Calculated properties

When Zr on Y's site in rhombohedral YOF (R-3m) is calculated with hybrid DFT (HSE06) (remark: a charge may not be stable; a further charge may be stable; the carriers may be the host's own; this method missed its lab check), the minimum stable charge q_min is -3 e. We ran DD-RSH-CAM on Re on Si's site in α-quartz SiO2 (P3221) (remark: a further charge may be stable) and found that its minimum stable charge q_min is -3 e. When P replacing Mo in 2H-MoTe2 (#194) is calculated with hybrid DFT (HSE06) (remark: a charge may not be stable; this method missed its lab check), the minimum stable charge q_min is -2 e. We ran DD-RSH-CAM on Ta on Al's site in YAG (Y3Al5O12) (Ia-3d) (on the 16a site with 6 O neighbours at a mean 1.92 Å) (remark: the carriers may be the host's own; a charge may not be stable) and found that its minimum stable charge q_min is -2 e. We ran DD-RSH-CAM on Na on Mo's site in 3R-MoS2 (R3m) (remark: a charge may not be stable) and found that its minimum stable charge q_min is -3 e. When Ti replacing Y in cubic Y2O3 (on the 8a site with 6 O neighbours at a mean 2.28 Å) is calculated with r2SCAN with HSE06 band edges (remark: the carriers may be the host's own; a charge may not be stable; a further charge may be stable; this method missed its lab check), the minimum stable charge q_min is -1 e. When the Co interstitial in ZnO is calculated with r2SCAN with HSE06 band edges (remark: a lower state may be missing; a further charge may be stable), the minimum stable charge q_min is 0.00 e. When Cu on Zr's site in HfZrO4 (P-1) (an ordered alloy) is calculated with hybrid DFT (HSE06) (remark: a further charge may be stable; this method missed its lab check), the minimum stable charge q_min is -3 e. When Rh on Zr's site in ZrO2 (Pca21) is calculated with r2SCAN with HSE06 band edges, the minimum stable charge q_min is -3 e. We ran hybrid DFT (HSE06) on interstitial Mg in zinc-blende AlAs (F-43m) (remark: a further charge may be stable; a lower state may be missing; the guest may have taken a host atom's site; this method missed its lab check) and found that its minimum stable charge q_min is 0.00 e. We ran hybrid DFT (HSE06) on the F interstitial in α-As2Se3 (remark: a lower state may be missing; this method missed its lab check) and found that its minimum stable charge q_min is -1 e. We ran r2SCAN+rVV10 with HSE06 band edges on Mo replacing Ge in cristobalite-like GeSe2 (#122) and found that its minimum stable charge q_min is -2 e.